When the (11-20) surface of ScInO3 [R3m] (3.4 Å film) is calculated with LDA, the ionization potential (IP) is 5.85 eV.

When the (110) surface of VTc [Pm-3m] (8.5 Å film) is calculated with r²SCAN+SOC, the calculated band-gap energy is 0.00 eV.

When a Pb-for-Al substitution (next to 6 Al and 6 Co) in Al5Co2 [P63/mmc] (1 in 20) is calculated with WC (remark: doubtful: it includes the strain energy of another functional's geometry), the energy of substitution is 3.26 eV.

We ran r²SCAN+SOC on a Zn-for-In substitution in InPt4 [C2/c] (1 in 6) (remark: doubtful: it includes the strain energy of another functional's geometry) and found that its energy of substitution is 0.35 eV.

When the (100) surface of MgRb2Cl2I2 [I4/mmm] (5.1 Å film) is calculated with GGA-PBEsol, the E_surf is 0.17 J m⁻².

When the (001) surface of ScYSi [I4/mmm] (7.6 Å film) is calculated with AM05 (remark: doubtful: it includes the strain energy of another functional's geometry), the E_surf is 1.07 J m⁻².

When Heusler AlRu2Nb is calculated with TASK, the density of states within about 0.4 eV of the Fermi energy is 0.067 states/eV per atom.

When a neutral S vacancy defect (site 3 of 6) in PtNbHfS6 [P3m1] (36-atom cell, from the pure elements) is calculated with LDA (remark: doubtful: it includes the strain energy of another functional's geometry), the E_form is 2.59 eV.

When the (110) surface of Au2MnMg [P4/mmm] (6.8 Å film) is calculated with HSE (remark: doubtful: it includes the strain energy of another functional's geometry), the E_surf is 0.91 J m⁻².

When Co substituting for Hg in zinc-blende HgSe [F-43m] (6.25% Co) is calculated with r²SCAN, the net μ_spin per cell is 2.926 Bohr magnetons and the largest atomic spin magnetic moment is 2.391 Bohr magnetons.

We ran GGA-PBEsol on the (001) surface of Ga4Ca3Si2 [C2/m] (16.5 Å film) and found that its density of states within about 0.2 eV of the Fermi energy is 0.303 states/eV per atom.

When a neutral Mo-on-Ag antisite in a sheet of Ag2MoBr6 (36-atom cell) is calculated with r²SCAN, the geometric thickness (center to center of the outermost atoms) is 3.049 Å, the average outward displacement of the defect's nearest neighbors is -0.233 Å and the maximum atomic displacement in the host lattice is 0.274 Å.